Simulation summary

## ordered Sn0.25Si0.75 [P1, no. 1], V(Si)⁰ defect (site 5 of 6), 32-atom cell, Si-rich
HSE06 results
remark: doubtful: it includes the strain energy of another functional's geometry
formation energy: 2.89 eV

## In5GaAl2As8 [Pm], neutral In vacancy (site 1 of 5), 32-atom cell, from the pure elements
HSE06 results
remark: doubtful: it includes the strain energy of another functional's geometry
formation energy: 4.32 eV

## CaZnO2 [Pnma], neutral O vacancy (5-fold site), 32-atom cell, from the pure elements
SevenNet-l3i5 (machine-learned potential) results
formation energy: 4.15 eV

## ordered Hf0.6Zr0.4S1.6Te0.4 [P-3m1, no. 164], Zr(Hf)⁰ defect (site 2 of 2), 45-atom cell, from the pure elements
r²SCAN+D3(BJ) results
formation energy: -0.01 eV